Computed values

At the transition-state theory with Eckart tunneling on PBE0-D3(BJ)//ωB97X-D3(BJ) level, the gas-phase ligand exchange Si(CH3)3(N(CH3)2) + AlCl3 → SiCl(CH3)3 + Al(N(CH3)2)Cl2 (remark: not checked against measurements; overstated, as the saddle lies below the reactants; the pair may be trapped as a complex) shows a log10 of the rate constant in cm³ molecule⁻¹ s⁻¹ (100 °C, high-pressure limit) of -14.8, a log10 of the rate constant in cm³ molecule⁻¹ s⁻¹ (200 °C, high-pressure limit) of -15.2, a log10 of the rate constant in cm³ molecule⁻¹ s⁻¹ (300 °C, high-pressure limit) of -15.4 and a log10 of the rate constant in cm³ molecule⁻¹ s⁻¹ (400 °C, high-pressure limit) of -15.5.
At the transition-state theory with Eckart tunneling on ωB97M-V//ωB97X-D3(BJ) level, the gas-phase addition Mo((CH3)3CN)2(N(CH3)2)2 + H2O → Mo((CH3)3CNH)((CH3)3CN)(N(CH3)2)2(OH) (remark: not checked against measurements; may be far slower at low pressure) shows a log10 of the rate constant in cm³ molecule⁻¹ s⁻¹ (100 °C, high-pressure limit) of -21.7, a log10 of the rate constant in cm³ molecule⁻¹ s⁻¹ (200 °C, high-pressure limit) of -20.3, a log10 of the rate constant in cm³ molecule⁻¹ s⁻¹ (300 °C, high-pressure limit) of -19.3 and a log10 of the rate constant in cm³ molecule⁻¹ s⁻¹ (400 °C, high-pressure limit) of -18.5.
According to transition-state theory with Eckart tunneling on CCSD(T)//ωB97X-D3(BJ), RuOF4 + HCl → RuOClF3 + HF (gas-phase protonolysis) (remark: the same calculation in ωB97M-V missed its lab check on rates; part of the path wasn't followed, so the barrier may be higher; its basis overbinds saddles with such heavy atoms, so the barrier is probably too low) has a log10 of the rate constant in cm³ molecule⁻¹ s⁻¹ (100 °C, high-pressure limit) of -18.4, a log10 of the rate constant in cm³ molecule⁻¹ s⁻¹ (200 °C, high-pressure limit) of -17.3, a log10 of the rate constant in cm³ molecule⁻¹ s⁻¹ (300 °C, high-pressure limit) of -16.5 and a log10 of the rate constant in cm³ molecule⁻¹ s⁻¹ (400 °C, high-pressure limit) of -15.9.
At the transition-state theory with Eckart tunneling on CCSD(T)//ωB97X-D3(BJ) level, the exchange reaction TiF4(g) + SiCl4(g) → TiClF3(g) + SiCl3F(g) (remark: not checked against measurements; its basis overbinds saddles with such heavy atoms, so the barrier is probably too low) shows a log10 of the rate constant in cm³ molecule⁻¹ s⁻¹ (100 °C, high-pressure limit) of -25.0, a log10 of the rate constant in cm³ molecule⁻¹ s⁻¹ (200 °C, high-pressure limit) of -22.7, a log10 of the rate constant in cm³ molecule⁻¹ s⁻¹ (300 °C, high-pressure limit) of -21.2 and a log10 of the rate constant in cm³ molecule⁻¹ s⁻¹ (400 °C, high-pressure limit) of -20.1.